Pb₂CdSe₃ (#71) / DFT (LDA) (remark: doubtful: the gap is so narrow that the bands may be crossed or inverted) / calculated min. direct gap: 0.948 eV
Hg₂CrO₄ (#139) / DFT-r2SCAN (remark: doubtful: it includes the strain energy of another functional's geometry) / formation energy from the elements: -0.86 eV atom⁻¹
Li₂SO₄ (#63) / DFT-PBEsol / static k value: 11.1
Ge₅Si₃ (#156), uniaxial strain ε = +3.6% along [11̄00] / DFT-PBE / E_strained − E_unstrained: 11.40 meV/atom / uniaxial stress (+ tensile, − compressive): 4.497 GPa
TiWSi (#189) / RPBE / electronic density of states near the Fermi level (within about 0.2 eV): 0.918 states/eV per atom
ZrS₂ (#29), +1.5% strain along the [100] axis, no transverse cell relaxation / HSE06@PBE / calculated energy band gap: 1.86 eV; vs observed: unstrained ZrS2 (phase not stated): band gap 1.68 eV (single crystal, 298 K, indirect, E perpendicular to c, optical transmission)
SnSi2GeO8 (P2) / HSEsol / calculated energy band gap: 4.72 eV
HfGeZr₂S₈ (#111) / DFT-PBE / crystal density: 4.777 g/cm3 / average nearest-neighbour interatomic distance: 2.438 Å / unit-cell edge length a: 6.230 Å / unit-cell edge length c: 6.180 Å / d_avg (S site to first-shell neighbours): 2.492 Å
YGa₂N₃ (#71) / rev-vdW-DF2 / effective mass of electrons: 0.10 m0
ScVCl₈ (#3) / DFT-PBE (remark: doubtful: it includes the strain energy of another functional's geometry) / formation energy from the elements: -1.48 eV atom⁻¹
GeSi3O8 (C2), +2% biaxial strain in the (100) plane / DFT-PBE / calculated min. direct gap: 5.004 eV
LiScTe₂ (#166) / DFT-PBEsol / effective mass of electrons: 0.46 m0